Simulation summary

| Compound | Symmetry | Functional | Result |
|---|---|---|---|
| Ta2Ru3Pd3 | Pmmm | r2SCAN | mean imaginary part of the interband dielectric function from 800 to 2500 nm 38 |
| warwickite-type MgScO4B | - | r²SCAN shifted to the HSE06 gap | photon energy hν at the 1 per micron onset of direct absorption 6.55 eV; calculated absorption onset relative to the band gap 0.13 eV; photon energy hν at the 10 per micron onset of direct absorption 6.77 eV; α_direct at λ = 589 nm 0.00 per μm; ideal solar conversion efficiency of a 0.5 micron thick PV cell without phonon-assisted absorption 0.0 % |
| La3Si5 | P-62c | r2SCAN | volume-normalised absorption cross-section of a small spherical particle in water over 400–700 nm 14 μm²/μm³; volume-normalised absorption cross-section of a small spherical particle in water over 700–1350 nm 4.4 μm²/μm³ |
| SmOs2B2 | Fddd | r2SCAN | density of states at the Fermi level with spin-orbit coupling 0.32 per eV per atom |